DFT-LDA predicts that Heusler AlCo2Ti in Fm-3m (+2% uniaxial strain along [110]) has a calculated band-gap energy of 0.00 eV.

HSE06 hybrid DFT gives CaMgZnAl in F-43m (at 1.5 GPa) a N(E) within ~0.2 eV of E_F of 0.270 states/eV per atom and a Fermi velocity averaged over the Fermi surface of 10.32 10⁵ m/s.

HSE06 hybrid DFT predicts that Cu2HgSnSe3Te in Cm (-1% biaxial strain in the (010) plane) has a strain energy of 1.586 meV/atom and an average in-plane stress (σ_xx + σ_yy)/2 (tensile > 0) of -0.971 GPa.

r2SCAN meta-GGA predicts that TiZrC in R-3m has a ρ_0λ along c of 25.42 10⁻¹⁶ Ω m².

r2SCAN meta-GGA predicts that AgNi4Zr in F-43m has an e-ph coupling constant of 0.140 and an electron mean free path (EMFP) at 300 K of 10.32 nm.

GGA-PBEsol predicts that Mg2PtAg in P4/mmm has a N(E) within ~0.2 eV of E_F of 0.333 states/eV per atom, a Fermi velocity averaged over the Fermi surface of 8.138 10⁵ m/s, a Hill-averaged shear modulus G_H of 31.84 GPa, a Hill-averaged Young's modulus of 85.76 GPa, an elastic stiffness coefficient c11 of 121.2 GPa and an elastic stiffness coefficient c12 of 75.13 GPa.

GGA-PBEsol gives Pt2MnTi in I4/mmm an elastic stiffness coefficient c12 of 155.3 GPa, an elastic stiffness coefficient c13 of 166.6 GPa, an elastic stiffness coefficient c33 of 346.9 GPa, an elastic stiffness coefficient c44 of 128.1 GPa, a largest single-site spin moment (m_max) of 3.278 μB and a Poisson's ratio (Voigt–Reuss–Hill average) of 0.291.

DFT-LDA gives orthorhombic SnSe in Pnma (+4.5% shear strain between [010] and [100]) a calculated lowest direct bandgap of 0.858 eV. Experimentally, unstrained SnSe (Pnma) has a smallest direct gap of 1.3 eV.

r2SCAN meta-GGA predicts that SnIn in P4/mmm (-2% uniaxial strain along [100]) (remark: doubtful: the k-mesh, or the interpolation on it, may be too coarse) has a strain energy of 2.554 meV/atom and an applied uniaxial stress (σ > 0 for tension) of -1.447 GPa.

DD-RSH-CAM gives Au2SnBr6 in R-3 (at 4 GPa) a calculated band-gap energy of 2.05 eV.

HISS predicts that HgPb4Se2Te3 in R3m has a calculated lowest direct bandgap of 1.280 eV.

HSE06 hybrid DFT predicts that SnPbZnMgS4 in P2/m (+1.2% uniaxial strain along [010]) has a calculated lowest direct bandgap of 0.706 eV.

DFT-LDA predicts that Zr2Ge in P4/nmm has a formation energy from the elements of -0.76 eV per atom.

GGA-PBEsol gives ScZrTi2As2 in I4mm (on the lattice of ScZrTi2Sb2) a calculated band-gap energy of 0.00 eV.

r2SCAN meta-GGA gives Cd2Pt in Cmcm a resistivity ρ at 300 K of 7.9 μΩ-cm.

HSEsol predicts that CuMoBa2N in P4/mmm has a N(E) within ~0.2 eV of E_F of 0.319 states/eV per atom and a spin polarization around the Fermi energy of 8.82 %.